Calculated properties

Within DFT (r2SCAN), Ba2Sc2O5 (P21/c) is found to have a ⟨d$_{NN}$⟩ (Sc site, 4-fold coordination) of 1.982 Å.
Within PBEsol+U+SOC, MnSnCl$_{6}$ (P312, #149) (remark: not the ground state) is found to have a largest atomic spin magnetic moment of 4.580 μB and a largest absolute orbital contribution to an atom's magnetic moment of 0.001 μB.
Within GW (G0W0@r²SCAN), AgAu3Ga4O8 (R-3m) is found to have a calculated band gap E$_{g}$ of 1.31 eV.
Rb$_{3}$NbO$_{4}$ (I-42m, #121) was studied in DFT (r2SCAN), where its Θ$_{D}$ (elastic) equals 173.2 K.
Within DFT (LDA), Zr3Rh4Ni (P4/mmm) (remark: doubtful: the average over energy may be far from the value at the Fermi level itself, and can even change the other way) is found to have an average DOS within approximately ±0.2 eV of the Fermi level of 0.590 states/eV per atom.
Ru$_{3}$Pt (Imm2, #44) was studied in SevenNet-l3i5 (machine-learned potential), where its average volume per atom equals 14.4 Å³/atom.
Within DFT (PBEsol), CoAg$_{2}$CuIn$_{2}$ (P3m1, #156) is found to have an average volume per atom of 16.0 Å³/atom.
Within PET-OMat-S (machine-learned potential), ZrRu$_{6}$Si$_{5}$ (Cmmm, #65) (remark: without LO-TO splitting) is found to have a highest-frequency Γ mode without LO–TO splitting of 434 cm-1.
C$_{2}$H$_{2}$Cl$_{4}$ (P2$_{1}$/c, #14) was studied in HISS, where its calculated direct gap E$_{g}$,dir equals 7.812 eV.
Within r²SCAN+D4, 2H delafossite cuprous aluminate (+1.5% biaxial strain parallel to (10-10)) is found to have a CBM effective mass of 0.68 m_e.
Within DFT (PBEsol), SrVF6 (Fm-3m) is found to have a crystal density of 2.754 g/cm3, an average nearest-neighbour interatomic distance of 1.911 Å, a unit-cell parameter a of 8.477 Å and a ⟨d$_{NN}$⟩ (V site, 6-fold coordination) of 1.842 Å.
PbMg$_{2}$SeTe$_{2}$ (P3m1, #156) (under 2 GPa) was studied in vdW-DF3-opt2, where its calculated band gap E$_{g}$ equals 0.58 eV.